Computed values

Formula & Symmetry & Theory & Remark & Result \\
\hline
Ti3PdNi2 & P4/mmm & vdW-DF2 & - & density of states within about 0.2 eV of the Fermi level 1.421 states/eV per atom \\
ordered In$_{0.75}$Ga$_{0.25}$VO$_4$ & C2 & SCAN+rVV10 & doubtful: it includes the strain energy of another functional's geometry & energy of mixing from InVO4 and GaVO4 in the P2/c structure 12.59 meV/atom \\
CaTi$_2$O$_4$ & Cmcm & PBEsol+DMFT & - & largest lasting moment of a d shell in the paramagnet 0.224 μB; largest instantaneous moment of a d shell 1.335 μB \\
Ti$_2$TaNi & P4/mmm & r2SCAN & - & density of states within about 0.2 eV of the Fermi level 0.822 states/eV per atom; mean Fermi velocity 2.731 10⁵ m/s \\